Calculated properties

## single layer of NbOI2-type NbOCl2, uniform polarization reversal at fixed lattice
r2SCAN results
remark: not checked against measurements
switching barrier: 30.43 meV per 8-atom cell

## single layer of NbOI2-type NbOBr2, at -2% strain along the halogen-bridged axis with the other axis held, uniform polarization reversal at fixed lattice
HSE06 on r2SCAN+rVV10 geometries results
remark: not checked against measurements; not at this method's own saddle
switching barrier: 37.16 meV per 8-atom cell

## one-monolayer-thick NbOI2 nanosheet adopting the NbOI2 structure type, with +2% strain applied biaxially, polarization flipped uniformly at constant lattice parameters
LDA results
remark: not checked against measurements
switching barrier: 12.48 meV per 8-atom cell